Simulation summary

Co3IrN (Pm-3m, #221) by r2SCAN meta-GGA → spin polarisation of the current -23 %, lowest plasma frequency of any direction 4.67 eV, highest plasma frequency of any direction 4.67 eV, resistivity times mean free path 7.8 10⁻¹⁶ Ω m², resistivity times mean free path, along the best axis 7.8 10⁻¹⁶ Ω m², resistivity times mean free path, along the worst axis 7.8 10⁻¹⁶ Ω m²
TiMnGe (Pnma, #62) by r2SCAN meta-GGA → spin polarisation of the current 0.0 %, lowest plasma frequency of any direction 0.75 eV, highest plasma frequency of any direction 1.23 eV, resistivity times mean free path 90.0 10⁻¹⁶ Ω m², resistivity times mean free path, along the best axis 65.1 10⁻¹⁶ Ω m², resistivity times mean free path, along the worst axis 144.5 10⁻¹⁶ Ω m²
YFeIr (Imma, #74) by r2SCAN meta-GGA → spin polarisation of the current 9 %, lowest plasma frequency of any direction 3.79 eV, highest plasma frequency of any direction 4.00 eV, resistivity times mean free path 14.9 10⁻¹⁶ Ω m², resistivity times mean free path, along the best axis 13.5 10⁻¹⁶ Ω m², resistivity times mean free path, along the worst axis 16.5 10⁻¹⁶ Ω m²
Co3SnN (Pm-3m, #221) by r2SCAN meta-GGA → spin polarisation of the current 34 %, lowest plasma frequency of any direction 3.08 eV, highest plasma frequency of any direction 3.08 eV, resistivity times mean free path 15.1 10⁻¹⁶ Ω m², resistivity times mean free path, along the best axis 15.1 10⁻¹⁶ Ω m², resistivity times mean free path, along the worst axis 15.1 10⁻¹⁶ Ω m²